Sr2Au2InAg (P1) was studied in DFT-LDA (remark: doubtful: it includes the strain energy of another functional's geometry), where its mixing energy relative to SrAuAg and SrAuIn in the C2/m structure equals 13.69 meV atom⁻¹.
KY2F7 (Cmmm) was studied in DFT-LDA, where its mean atomic volume equals 15.9 Å^3/atom.
Within MACE-MPA-0 (machine-learned potential), RuIr5 (Cmmm) is found to have a softest optical mode frequency at q = 0 (negative if unstable) of 114.8 cm⁻¹.
Within DFT-LDA, ZrMoCo4 (F-43m) is found to have a near-Fermi-level density of states (DOS, window half-width ≈ 0.2 eV) of 1.687 states/eV per atom.
In3Ga (Pm-3m) was studied in HSE06 hybrid DFT, where its calculated E_gap equals 0.00 eV.
Within rigid-ion Morse (force field), SnSiO4 (I-4) (under biaxial strain of +4.5% in the (001) plane, other dimensions fixed) (remark: doubtful) is found to have a ΔE vs. the undeformed cell of 52.82 meV atom⁻¹ and a ⟨σ_∥⟩ (tension positive) of 7.627 GPa.
Within TPSS, TaCo (Pm-3m) (on the lattice of VCo) is found to have a net magnetization of 0.84 Bohr magnetons per atom.
LiLaCoAl2 (P4/mmm) was studied in HSE06 hybrid DFT (remark: doubtful: it includes the strain energy of another functional's geometry), where its E_f equals -0.24 eV atom⁻¹.
AlIn3Sb4 (P-43m) was studied in LAK, where its mean atomic volume equals 35.6 Å^3/atom.
Within r2SCAN meta-GGA, Ge4RuP4 (P1) (+3% biaxial strain in the (001) plane) is found to have a ΔE vs. the undeformed cell of 22.11 meV atom⁻¹ and a ⟨σ_∥⟩ (tension positive) of 6.211 GPa.
Within DFT (PBEsol), PtNiCuAl3 (P3m1) (-2.4% [1-100] uniaxial strain) is found to have an intrinsic resistivity at 300 K of 10.4 micro-ohm cm.
SrCaMo2O8 (I-4) was studied in r2SCAN-L, where its CBM effective mass equals 2.90 m0.
Within DFT (PBEsol), Zr2V3Mn (R-3m) is found to have a mean atomic volume of 15.4 Å^3/atom.
fluorite-type AuIn2 (+1.6% [111] uniaxial strain, lateral dimensions fixed) was studied in DFT (PBEsol), where its near-Fermi-level density of states (DOS, window half-width ≈ 0.2 eV) equals 0.348 states/eV per atom, its average v_F equals 11.45 10⁵ m/s, its ΔE vs. the undeformed cell equals 1.318 meV atom⁻¹ and its uniaxial tensile stress (negative in compression) equals 1.396 GPa.
Within HSE06 hybrid DFT, SrSbAs (P3m1) is found to have a calculated E_gap of 0.00 eV.
Li5PS (P4/mmm) was studied in DFT (PBEsol), where its elastic constant C13 equals 26.03 GPa, its elastic constant C33 equals 72.67 GPa, its elastic constant C44 equals 49.58 GPa, its ν_H equals 0.157, its longitudinal acoustic velocity (polycrystalline average) equals 7.534 km/s and its transverse wave speed c_T in a polycrystalline solid equals 4.807 km/s.